Relaxed structures from a DFT study of the reaction GeH3C4H9(g) → GeH2C4H9* + H* (dissociative adsorption; GeH2C4H9 goes to the Si adatom and H to the Si rest atom) at an adatom and the nearest rest atom (bare Si and bare Si) on clean Si(111)-2×2 with adatoms

They can include metastable forms and reference structures, such as a clean host or a free molecule. Learned potentials proposed many of the starting structures, and made any amorphous part.

A slab (C4GeH24Si99), relaxed in r2SCAN+rVV10 with the first 36 atoms held:
128
Lattice="13.3149 0 0 6.6575 11.5311 0 0 0 30" pbc="T T F"
H 0 0 6
H 6.657 0 6
H 3.329 1.922 6
H 9.986 1.922 6
H 6.658 3.844 6
H 13.315 3.844 6
H 3.329 5.766 6
H 9.986 5.766 6
H 6.657 7.687 6
H 13.315 7.687 6
H 9.986 9.609 6
H 16.644 9.609 6
Si 0 0 7.49
Si 6.657 0 7.49
Si 3.329 1.922 7.49
Si 9.986 1.922 7.49
Si 6.658 3.844 7.49
Si 13.315 3.844 7.49
Si 3.329 5.766 7.49
Si 9.986 5.766 7.49
Si 6.657 7.687 7.49
Si 13.315 7.687 7.49
Si 9.986 9.609 7.49
Si 16.644 9.609 7.49
Si 2.219 0 8.275
Si 8.877 0 8.275
Si 5.548 1.922 8.275
Si 12.205 1.922 8.275
Si 2.219 3.844 8.275
Si 8.877 3.844 8.275
Si 5.548 5.766 8.275
Si 12.205 5.766 8.275
Si 8.877 7.687 8.275
Si 15.534 7.687 8.275
Si 5.548 9.609 8.275
Si 12.205 9.609 8.275
Si 2.214 0.005 10.635
Si 5.55 1.921 10.588
Si 12.208 1.922 10.636
Si 15.528 3.839 10.636
Si 8.876 3.851 10.636
Si 5.555 5.769 10.636
Si 12.205 5.764 10.592
Si 8.875 7.684 10.636
Si 15.532 7.691 10.636
Si 5.549 9.611 10.592
Si 12.213 9.605 10.636
Si 15.534 11.524 10.636
Si 4.45 0.018 11.386
Si 7.747 1.921 11.389
Si 4.45 3.825 11.387
Si 11.108 3.863 11.402
Si 14.4 5.766 11.399
Si 4.45 7.709 11.397
Si 11.107 7.665 11.399
Si 7.744 9.609 11.4
Si 17.767 11.512 11.402
Si 14.421 1.921 11.451
Si 7.769 5.768 11.452
Si 14.427 9.607 11.452
Si 4.469 0.047 13.737
Si 7.713 1.921 13.742
Si 4.469 3.794 13.738
Si 17.789 7.754 13.75
Si 14.406 1.922 13.824
Si 11.133 3.905 13.756
Si 7.776 5.781 13.825
Si 14.351 5.767 13.753
Si 11.132 7.62 13.753
Si 7.694 9.609 13.753
Si 14.434 9.595 13.826
Si 17.792 11.47 13.756
Si 9.997 1.921 14.215
Si 16.64 5.775 14.195
Si 9.982 9.599 14.201
Si 3.318 1.92 14.6
Si 6.665 3.853 14.607
Si 13.32 11.523 14.608
Si 0.004 0.004 14.663
Si 13.319 3.839 14.662
Si 9.982 5.763 14.662
Si 6.659 7.683 14.658
Si 13.318 7.692 14.659
Si 16.639 9.61 14.661
Si 9.991 1.919 16.493
Si 3.331 5.769 16.471
Si 9.986 9.601 16.477
Si 3.29 1.92 16.991
Si 6.676 3.873 17.001
Si 13.335 11.498 17.007
Si 13.233 3.957 17.063
Si 10.132 5.772 17.063
Si 13.254 7.554 17.059
Si 6.597 7.814 17.058
Si 16.789 9.598 17.062
Si 19.888 11.413 17.067
Si 5.544 1.92 17.487
Si 8.983 0.089 17.631
Si 12.091 1.919 17.609
Si 8.98 3.752 17.628
Si 15.566 3.984 17.605
Si 5.414 5.806 17.617
Si 15.592 7.589 17.581
Si 8.934 7.778 17.587
Si 12.076 9.561 17.621
Si 8.903 11.39 17.613
Si 12.209 5.762 18.167
Si 5.551 9.604 18.168
Si 10.003 1.924 18.987
Si 16.629 5.79 18.953
Si 9.974 9.581 18.954
H 5.523 1.949 19.298
H 2.773 1.661 19.949
H 14.603 3.533 20.637
H 13.809 1.966 20.843
Ge 5.585 2.194 20.916
C 2.654 1.88 21.02
H 3.691 3.79 21.022
H 6.667 3.255 21.082
C 14.631 2.594 21.196
H 8.503 11.445 21.439
H 6.046 0.852 21.474
C 3.809 2.79 21.45
H 3.594 0.005 21.634
C 2.662 0.556 21.776
H 14.45 2.825 22.25
H 3.821 2.91 22.54
H 2.534 0.729 22.849

A slab (C4GeH24Si99, net moment 2 μB), relaxed in r2SCAN+rVV10 with the first 36 atoms held:
128
Lattice="13.3149 0 0 6.6575 11.5311 0 0 0 30" pbc="T T F"
H 0 0 6
H 6.657 0 6
H 3.329 1.922 6
H 9.986 1.922 6
H 6.658 3.844 6
H 13.315 3.844 6
H 3.329 5.766 6
H 9.986 5.766 6
H 6.657 7.687 6
H 13.315 7.687 6
H 9.986 9.609 6
H 16.644 9.609 6
Si 0 0 7.49
Si 6.657 0 7.49
Si 3.329 1.922 7.49
Si 9.986 1.922 7.49
Si 6.658 3.844 7.49
Si 13.315 3.844 7.49
Si 3.329 5.766 7.49
Si 9.986 5.766 7.49
Si 6.657 7.687 7.49
Si 13.315 7.687 7.49
Si 9.986 9.609 7.49
Si 16.644 9.609 7.49
Si 2.219 0 8.275
Si 8.877 0 8.275
Si 5.548 1.922 8.275
Si 12.205 1.922 8.275
Si 2.219 3.844 8.275
Si 8.877 3.844 8.275
Si 5.548 5.766 8.275
Si 12.205 5.766 8.275
Si 8.877 7.687 8.275
Si 15.534 7.687 8.275
Si 5.548 9.609 8.275
Si 12.205 9.609 8.275
Si 2.212 0.005 10.637
Si 5.549 1.923 10.587
Si 12.206 1.922 10.637
Si 15.526 3.841 10.637
Si 8.877 3.851 10.637
Si 5.554 5.77 10.636
Si 12.206 5.763 10.589
Si 8.874 7.684 10.639
Si 15.533 7.688 10.638
Si 12.214 9.605 10.636
Si 18.861 9.609 10.589
Si 15.535 11.523 10.637
Si 4.449 0.018 11.383
Si 7.745 1.921 11.387
Si 4.449 3.824 11.385
Si 11.109 3.867 11.402
Si 14.396 5.767 11.403
Si 4.452 7.711 11.402
Si 11.108 7.664 11.397
Si 7.741 9.609 11.399
Si 17.768 11.507 11.403
Si 14.419 1.923 11.451
Si 7.767 5.766 11.454
Si 14.428 9.606 11.453
Si 4.469 0.053 13.736
Si 7.719 1.925 13.736
Si 4.465 3.804 13.732
Si 14.394 1.923 13.825
Si 11.134 3.902 13.754
Si 7.777 5.784 13.83
Si 14.351 5.76 13.755
Si 11.137 7.615 13.753
Si 17.784 7.751 13.752
Si 7.684 9.61 13.756
Si 14.439 9.585 13.828
Si 17.785 11.466 13.754
Si 9.998 1.92 14.221
Si 16.637 5.775 14.214
Si 9.981 9.598 14.171
Si 3.309 1.928 14.586
Si 6.663 3.855 14.603
Si 13.328 11.518 14.593
Si 13.312 0.004 14.669
Si 13.314 3.84 14.676
Si 9.982 5.761 14.666
Si 6.654 7.682 14.666
Si 13.317 7.688 14.669
Si 16.641 9.609 14.675
Si 9.995 1.917 16.493
Si 16.629 5.773 16.485
Si 9.969 9.585 16.451
Si 3.265 1.943 16.984
Si 6.685 3.897 17.005
Si 13.359 11.489 16.996
Si 13.231 3.945 17.076
Si 10.13 5.754 17.071
Si 13.265 7.541 17.074
Si 6.573 7.806 17.07
Si 16.773 9.593 17.074
Si 19.862 11.42 17.075
Si 5.543 1.922 17.434
Si 9.001 0.109 17.649
Si 12.061 1.925 17.644
Si 8.988 3.721 17.64
Si 15.564 4.01 17.644
Si 5.38 5.802 17.64
Si 15.603 7.57 17.627
Si 8.918 7.762 17.569
Si 12.071 9.559 17.591
Si 8.895 11.39 17.58
Si 12.205 5.755 18.177
Si 18.854 9.605 18.177
Si 9.97 9.589 18.88
H 5.442 1.837 19.132
Si 9.994 1.923 19.068
Si 16.628 5.791 19.055
H 2.959 1.564 20.002
H 6.817 3.387 20.494
Ge 5.813 2.259 20.666
H 14.768 3.333 20.863
H 3.86 3.74 20.987
H 6.469 0.967 21.135
C 2.947 1.766 21.082
H 14.096 1.723 21.155
C 1.599 2.4 21.413
C 4.081 2.748 21.395
H 10.716 11.472 21.549
H 8.963 11.291 21.584
C 3.125 0.443 21.817
H 1.528 2.622 22.482
H 4.207 2.865 22.478
H 3.129 0.604 22.899

A slab (C4GeH24Si99), relaxed in r2SCAN+rVV10 with the first 36 atoms held:
128
Lattice="13.3149 0 0 6.6575 11.5311 0 0 0 30" pbc="T T F"
H 0 0 6
H 6.657 0 6
H 3.329 1.922 6
H 9.986 1.922 6
H 6.658 3.844 6
H 13.315 3.844 6
H 3.329 5.766 6
H 9.986 5.766 6
H 6.657 7.687 6
H 13.315 7.687 6
H 9.986 9.609 6
H 16.644 9.609 6
Si 0 0 7.49
Si 6.657 0 7.49
Si 3.329 1.922 7.49
Si 9.986 1.922 7.49
Si 6.658 3.844 7.49
Si 13.315 3.844 7.49
Si 3.329 5.766 7.49
Si 9.986 5.766 7.49
Si 6.657 7.687 7.49
Si 13.315 7.687 7.49
Si 9.986 9.609 7.49
Si 16.644 9.609 7.49
Si 2.219 0 8.275
Si 8.877 0 8.275
Si 5.548 1.922 8.275
Si 12.205 1.922 8.275
Si 2.219 3.844 8.275
Si 8.877 3.844 8.275
Si 5.548 5.766 8.275
Si 12.205 5.766 8.275
Si 8.877 7.687 8.275
Si 15.534 7.687 8.275
Si 5.548 9.609 8.275
Si 12.205 9.609 8.275
Si 2.214 0.005 10.636
Si 5.548 1.921 10.588
Si 12.209 1.922 10.636
Si 15.528 3.839 10.636
Si 8.876 3.851 10.636
Si 5.555 5.769 10.636
Si 12.205 5.766 10.592
Si 8.875 7.685 10.636
Si 15.532 7.691 10.636
Si 5.548 9.61 10.592
Si 12.212 9.605 10.636
Si 15.534 11.523 10.636
Si 4.45 0.018 11.387
Si 7.745 1.921 11.386
Si 4.449 3.825 11.387
Si 11.108 3.864 11.4
Si 14.401 5.766 11.399
Si 4.45 7.708 11.399
Si 11.106 7.666 11.401
Si 7.743 9.609 11.4
Si 17.767 11.511 11.401
Si 14.422 1.921 11.453
Si 7.769 5.768 11.451
Si 14.426 9.607 11.452
Si 4.466 0.047 13.738
Si 7.71 1.921 13.738
Si 4.466 3.795 13.739
Si 14.407 1.922 13.827
Si 11.134 3.908 13.753
Si 7.777 5.782 13.825
Si 14.351 5.768 13.752
Si 11.13 7.624 13.755
Si 17.789 7.753 13.752
Si 7.693 9.608 13.753
Si 14.433 9.595 13.825
Si 17.792 11.469 13.754
Si 9.996 1.923 14.2
Si 16.638 5.775 14.205
Si 9.978 9.6 14.206
Si 3.319 1.921 14.605
Si 6.664 3.855 14.601
Si 13.319 11.522 14.606
Si 0.004 0.004 14.665
Si 13.318 3.84 14.661
Si 9.981 5.764 14.663
Si 6.659 7.682 14.661
Si 13.317 7.692 14.659
Si 16.639 9.61 14.66
Si 9.993 1.921 16.478
Si 16.642 5.769 16.482
Si 9.979 9.606 16.483
Si 3.292 1.918 17
Si 6.679 3.877 16.994
Si 13.335 11.493 17.006
Si 13.232 3.961 17.063
Si 10.131 5.777 17.066
Si 13.254 7.556 17.058
Si 6.598 7.816 17.063
Si 16.791 9.596 17.061
Si 19.893 11.411 17.067
Si 5.553 1.922 17.478
Si 8.988 0.093 17.613
Si 12.091 1.919 17.592
Si 8.984 3.749 17.62
Si 15.563 3.979 17.616
Si 5.416 5.806 17.62
Si 15.591 7.59 17.592
Si 8.935 7.785 17.596
Si 12.066 9.558 17.612
Si 8.905 11.392 17.632
Si 12.208 5.767 18.169
Si 5.55 9.606 18.17
Si 10.008 1.919 18.966
Si 16.63 5.78 18.962
Si 9.977 9.581 18.982
H 5.553 1.977 19.267
H 13.291 10.536 20.206
H 7.5 0.49 20.622
H 4.102 3.241 20.83
Ge 5.276 2.267 20.858
C 13.773 11.08 21.025
H 10.983 11.494 20.979
H 6.561 2.945 21.327
H 14.633 10.494 21.353
C 4.897 0.556 21.704
H 11.871 9.349 21.997
C 12.786 11.303 22.166
H 4.221 0.758 22.54
C 12.351 9.965 22.763
H 6.632 0.353 22.949
H 13.209 9.411 23.148
H 11.64 10.103 23.579

A slab (C4GeH24Si99, net moment 2 μB), relaxed in r2SCAN+rVV10 with the first 36 atoms held:
128
Lattice="13.3149 0 0 6.6575 11.5311 0 0 0 30" pbc="T T F"
H 0 0 6
H 6.657 0 6
H 3.329 1.922 6
H 9.986 1.922 6
H 6.658 3.844 6
H 13.315 3.844 6
H 3.329 5.766 6
H 9.986 5.766 6
H 6.657 7.687 6
H 13.315 7.687 6
H 9.986 9.609 6
H 16.644 9.609 6
Si 0 0 7.49
Si 6.657 0 7.49
Si 3.329 1.922 7.49
Si 9.986 1.922 7.49
Si 6.658 3.844 7.49
Si 13.315 3.844 7.49
Si 3.329 5.766 7.49
Si 9.986 5.766 7.49
Si 6.657 7.687 7.49
Si 13.315 7.687 7.49
Si 9.986 9.609 7.49
Si 16.644 9.609 7.49
Si 2.219 0 8.275
Si 8.877 0 8.275
Si 5.548 1.922 8.275
Si 12.205 1.922 8.275
Si 2.219 3.844 8.275
Si 8.877 3.844 8.275
Si 5.548 5.766 8.275
Si 12.205 5.766 8.275
Si 8.877 7.687 8.275
Si 15.534 7.687 8.275
Si 5.548 9.609 8.275
Si 12.205 9.609 8.275
Si 2.213 0.003 10.637
Si 5.546 1.923 10.587
Si 12.21 1.922 10.639
Si 15.528 3.84 10.637
Si 8.875 3.853 10.636
Si 5.554 5.77 10.637
Si 12.206 5.767 10.588
Si 8.875 7.686 10.638
Si 15.534 7.688 10.637
Si 5.548 9.608 10.588
Si 12.211 9.605 10.637
Si 15.533 11.523 10.637
Si 4.45 0.02 11.386
Si 7.745 1.922 11.384
Si 4.45 3.825 11.389
Si 11.109 3.866 11.397
Si 14.397 5.765 11.401
Si 11.108 7.662 11.402
Si 17.766 7.712 11.402
Si 7.738 9.609 11.401
Si 17.766 11.51 11.399
Si 1.109 1.922 11.455
Si 7.768 5.769 11.453
Si 14.426 9.605 11.451
Si 4.459 0.045 13.734
Si 7.704 1.923 13.738
Si 4.459 3.801 13.738
Si 14.404 1.922 13.831
Si 11.137 3.916 13.754
Si 7.779 5.79 13.829
Si 14.354 5.769 13.751
Si 11.135 7.627 13.753
Si 4.479 7.749 13.753
Si 7.694 9.605 13.751
Si 14.438 9.584 13.825
Si 17.795 11.462 13.756
Si 9.996 1.924 14.174
Si 16.638 5.779 14.218
Si 9.979 9.599 14.21
Si 3.316 1.923 14.608
Si 6.661 3.863 14.598
Si 13.32 11.511 14.589
Si 0.006 0.001 14.668
Si 13.32 3.843 14.665
Si 9.984 5.769 14.669
Si 6.66 7.685 14.675
Si 13.316 7.688 14.671
Si 16.642 9.607 14.667
Si 10.012 1.924 16.455
Si 16.642 5.78 16.489
Si 9.978 9.598 16.482
Si 3.272 1.922 17.011
Si 6.67 3.901 17.001
Si 13.332 11.466 16.989
Si 13.251 3.973 17.068
Si 10.137 5.798 17.074
Si 13.265 7.562 17.069
Si 6.607 7.808 17.075
Si 16.795 9.576 17.072
Si 6.594 11.401 17.072
Si 5.553 1.915 17.448
Si 8.991 0.089 17.584
Si 12.115 1.922 17.574
Si 8.987 3.755 17.595
Si 15.582 4.005 17.637
Si 5.389 5.819 17.648
Si 15.599 7.57 17.634
Si 8.944 7.808 17.63
Si 12.043 9.55 17.626
Si 8.927 11.37 17.644
Si 12.214 5.77 18.176
Si 5.556 9.603 18.177
Si 10.011 1.92 18.891
H 5.637 1.789 19.146
Si 16.629 5.784 19.055
Si 9.985 9.586 19.052
H 4.107 3.28 20.4
H 13.153 10.444 20.355
H 7.421 0.418 20.453
Ge 5.285 2.349 20.646
H 6.57 3.095 20.984
C 13.707 11.1 21.035
H 4.295 0.101 21.079
H 14.579 10.55 21.393
C 4.92 0.757 21.697
C 6.16 0.009 22.192
H 11.809 9.638 22.41
H 4.294 1.089 22.533
H 6.737 0.685 22.836
C 12.385 10.335 23.025
H 13.252 9.8 23.415
H 11.761 10.635 23.87

A slab (C4GeH24Si99), relaxed in r2SCAN+rVV10 with the first 36 atoms held:
128
Lattice="13.3149 0 0 6.6575 11.5311 0 0 0 30" pbc="T T F"
H 0 0 6
H 6.657 0 6
H 3.329 1.922 6
H 9.986 1.922 6
H 6.658 3.844 6
H 13.315 3.844 6
H 3.329 5.766 6
H 9.986 5.766 6
H 6.657 7.687 6
H 13.315 7.687 6
H 9.986 9.609 6
H 16.644 9.609 6
Si 0 0 7.49
Si 6.657 0 7.49
Si 3.329 1.922 7.49
Si 9.986 1.922 7.49
Si 6.658 3.844 7.49
Si 13.315 3.844 7.49
Si 3.329 5.766 7.49
Si 9.986 5.766 7.49
Si 6.657 7.687 7.49
Si 13.315 7.687 7.49
Si 9.986 9.609 7.49
Si 16.644 9.609 7.49
Si 2.219 0 8.275
Si 8.877 0 8.275
Si 5.548 1.922 8.275
Si 12.205 1.922 8.275
Si 2.219 3.844 8.275
Si 8.877 3.844 8.275
Si 5.548 5.766 8.275
Si 12.205 5.766 8.275
Si 8.877 7.687 8.275
Si 15.534 7.687 8.275
Si 5.548 9.609 8.275
Si 12.205 9.609 8.275
Si 2.209 0.006 10.632
Si 5.565 1.921 10.59
Si 12.201 1.922 10.643
Si 15.524 3.838 10.631
Si 8.88 3.851 10.636
Si 5.554 5.777 10.64
Si 12.201 5.757 10.593
Si 8.878 7.682 10.631
Si 15.534 7.695 10.632
Si 12.211 9.598 10.641
Si 18.861 9.617 10.593
Si 15.539 11.523 10.636
Si 4.446 0.018 11.368
Si 7.763 1.92 11.402
Si 4.447 3.824 11.365
Si 11.105 3.865 11.422
Si 7.773 5.77 11.446
Si 14.402 5.772 11.385
Si 11.105 7.656 11.411
Si 17.762 7.72 11.41
Si 7.746 9.603 11.388
Si 17.765 11.509 11.421
Si 14.418 1.922 11.451
Si 14.429 9.608 11.451
Si 4.459 0.05 13.713
Si 4.461 3.794 13.708
Si 14.336 5.77 13.734
Si 7.683 9.607 13.738
Si 7.766 1.921 13.75
Si 14.389 1.923 13.823
Si 11.122 3.887 13.777
Si 7.78 5.791 13.817
Si 11.119 7.6 13.776
Si 17.775 7.777 13.775
Si 14.434 9.592 13.826
Si 17.783 11.487 13.776
Si 16.627 5.778 14.15
Si 9.973 9.596 14.168
Si 10.024 1.92 14.377
Si 6.662 3.855 14.537
Si 3.308 1.923 14.575
Si 13.313 11.527 14.556
Si 13.321 3.855 14.66
Si 9.967 5.741 14.713
Si 6.654 7.685 14.66
Si 13.311 7.693 14.661
Si 16.625 9.637 14.714
Si 6.667 11.521 14.662
Si 16.626 5.823 16.429
Si 9.975 9.558 16.451
Si 10.157 1.918 16.656
Si 6.668 3.895 16.902
Si 13.31 11.496 16.932
Si 3.278 1.927 16.977
Si 13.218 3.895 17.047
Si 19.88 11.483 17.05
Si 10.097 5.744 17.147
Si 13.229 7.531 17.069
Si 6.572 7.849 17.069
Si 16.753 9.635 17.147
Si 5.547 1.941 17.489
Si 15.539 3.996 17.537
Si 5.398 5.816 17.546
Si 15.572 7.599 17.587
Si 8.914 7.777 17.601
Si 12.063 9.561 17.578
Si 8.887 11.384 17.552
Si 8.911 0.164 17.662
Si 8.926 3.679 17.657
Si 12.197 1.921 17.905
Si 12.216 5.718 18.171
Si 18.874 9.659 18.173
Si 16.618 5.745 18.855
Si 9.966 9.632 18.878
H 5.515 2.003 19.12
Si 8.805 1.919 19.321
H 7.113 5.171 19.793
Ge 6.679 2.149 20.396
H 9.715 1.906 20.499
H 5.08 4.041 20.824
C 6.998 5.078 20.882
H 5.343 6.497 20.95
H 6.017 0.976 21.142
H 8.911 4.043 21.138
H 6.934 7.23 21.147
C 6.104 3.867 21.171
H 9.009 5.793 21.248
C 6.331 6.353 21.393
C 8.385 4.931 21.495
H 6.043 3.687 22.251
H 6.214 6.315 22.48
H 8.317 4.866 22.585
